* NiCuAl2(110) surface (Fm-3m, No. 225), 10.3 Å thick film: DFT (r2SCAN) surface energy 1.46 J/m2